Simulation summary

Ca2Ag3TaO6 [C2/m], at 300 K / r²SCAN / frequency below which heat is carried in 100 nm grains (50%): 103 cm-1 / frequency below which heat is carried in 100 nm grains (90%): 230 cm-1
ErBi2O4Cl [P4/mmm], at 600 K / r²SCAN / frequency below which heat is carried in 100 nm grains (50%): 71 cm-1 / frequency below which heat is carried in 100 nm grains (90%): 346 cm-1
KEuMo2O8 [P-1], at 600 K / r²SCAN / frequency below which heat is carried in 100 nm grains (50%): 55 cm-1 / frequency below which heat is carried in 100 nm grains (90%): 669 cm-1
ZnGa4As4S [R3m], at 300 K / r²SCAN / frequency below which heat is carried in 100 nm grains (50%): 76 cm-1 / frequency below which heat is carried in 100 nm grains (90%): 147 cm-1
ScVO4 [Cmcm], at 600 K / r²SCAN / frequency below which heat is carried in 100 nm grains (50%): 102 cm-1 / frequency below which heat is carried in 100 nm grains (90%): 359 cm-1
Ag2CdSiTe2Se2 [Fmm2], at 300 K / r²SCAN+rVV10 / frequency below which heat is carried in 100 nm grains (50%): 31 cm-1 / frequency below which heat is carried in 100 nm grains (90%): 90 cm-1
Ba2WS5 [I4mm], at 300 K / r²SCAN+rVV10 / frequency below which heat is carried in 100 nm grains (50%): 41 cm-1 / frequency below which heat is carried in 100 nm grains (90%): 108 cm-1
LiMn4O8 [P212121], at 600 K / r²SCAN+U / frequency below which heat is carried in 100 nm grains (50%): 78 cm-1 / frequency below which heat is carried in 100 nm grains (90%): 154 cm-1
PtS [P42/m], at 300 K / r²SCAN / frequency below which heat is carried in 100 nm grains (50%): 88 cm-1 / frequency below which heat is carried in 100 nm grains (90%): 139 cm-1
K4IrO4 [C2/m], at 300 K / r²SCAN / frequency below which heat is carried in 100 nm grains (50%): 56 cm-1 / frequency below which heat is carried in 100 nm grains (90%): 181 cm-1
PbSnS3 [Pnma], at 300 K / r²SCAN+rVV10 / frequency below which heat is carried in 100 nm grains (50%): 48 cm-1 / frequency below which heat is carried in 100 nm grains (90%): 144 cm-1
ZnSn(BO3)2 [R-3], at 600 K / r²SCAN / frequency below which heat is carried in 100 nm grains (50%): 105 cm-1 / frequency below which heat is carried in 100 nm grains (90%): 327 cm-1
K3OI [Pm-3m], at 300 K / r²SCAN+rVV10 / frequency below which heat is carried in 100 nm grains (50%): 70 cm-1 / frequency below which heat is carried in 100 nm grains (90%): 201 cm-1
Zr5Ge4 [P41212], at 600 K / r²SCAN / frequency below which heat is carried in 100 nm grains (50%): 67 cm-1 / frequency below which heat is carried in 100 nm grains (90%): 172 cm-1
DyFeO3 [Pnma], at 600 K / r²SCAN+U / frequency below which heat is carried in 100 nm grains (50%): 68 cm-1 / frequency below which heat is carried in 100 nm grains (90%): 335 cm-1
SbF5 [C2/c], at 300 K / r²SCAN+rVV10 / frequency below which heat is carried in 100 nm grains (50%): 70 cm-1 / frequency below which heat is carried in 100 nm grains (90%): 284 cm-1
NiGa2Se4 [P-3m1], at 300 K / r²SCAN+rVV10 / frequency below which heat is carried in 100 nm grains (50%): 70 cm-1 / frequency below which heat is carried in 100 nm grains (90%): 117 cm-1
Ba4GaTaO8 [Cmmm], at 600 K / r²SCAN / frequency below which heat is carried in 100 nm grains (50%): 63 cm-1 / frequency below which heat is carried in 100 nm grains (90%): 331 cm-1
KCuTe [P63/mmc], at 300 K / r²SCAN+rVV10 / frequency below which heat is carried in 100 nm grains (50%): 60 cm-1 / frequency below which heat is carried in 100 nm grains (90%): 111 cm-1
ScMoO4 [Pbcn], at 300 K / r²SCAN+U / frequency below which heat is carried in 100 nm grains (50%): 102 cm-1 / frequency below which heat is carried in 100 nm grains (90%): 234 cm-1
FeScF6 [R-3], at 300 K / r²SCAN+U / frequency below which heat is carried in 100 nm grains (50%): 104 cm-1 / frequency below which heat is carried in 100 nm grains (90%): 357 cm-1
zeta-V2O5, at 300 K / r²SCAN / frequency below which heat is carried in 100 nm grains (50%): 87 cm-1 / frequency below which heat is carried in 100 nm grains (90%): 376 cm-1
Mg2SnO4 [Pbam], at 300 K / r²SCAN / frequency below which heat is carried in 100 nm grains (50%): 136 cm-1 / frequency below which heat is carried in 100 nm grains (90%): 340 cm-1
SrPtWO6 [P312], at 600 K / r²SCAN / frequency below which heat is carried in 100 nm grains (50%): 61 cm-1 / frequency below which heat is carried in 100 nm grains (90%): 214 cm-1
LaHfSbO6 [P-31c], at 600 K / r²SCAN / frequency below which heat is carried in 100 nm grains (50%): 60 cm-1 / frequency below which heat is carried in 100 nm grains (90%): 243 cm-1
GdMoO4F [P21/c], at 600 K / r²SCAN / frequency below which heat is carried in 100 nm grains (50%): 53 cm-1 / frequency below which heat is carried in 100 nm grains (90%): 788 cm-1
Mn2Ge3O8 [C2/m], at 300 K / r²SCAN+U / frequency below which heat is carried in 100 nm grains (50%): 95 cm-1 / frequency below which heat is carried in 100 nm grains (90%): 253 cm-1
La3AlCrS7 [P21], at 600 K / r²SCAN / frequency below which heat is carried in 100 nm grains (50%): 32 cm-1 / frequency below which heat is carried in 100 nm grains (90%): 95 cm-1
BaGe4O9 [P321], at 300 K / r²SCAN / frequency below which heat is carried in 100 nm grains (50%): 77 cm-1 / frequency below which heat is carried in 100 nm grains (90%): 299 cm-1
YSc5N6 [C2/m], at 600 K / r²SCAN / frequency below which heat is carried in 100 nm grains (50%): 132 cm-1 / frequency below which heat is carried in 100 nm grains (90%): 354 cm-1
CsNiPdF5 [Imma], at 300 K / r²SCAN+U / frequency below which heat is carried in 100 nm grains (50%): 117 cm-1 / frequency below which heat is carried in 100 nm grains (90%): 339 cm-1
CmHCl2 [R3m], at 300 K / r²SCAN+rVV10 / frequency below which heat is carried in 100 nm grains (50%): 68 cm-1 / frequency below which heat is carried in 100 nm grains (90%): 115 cm-1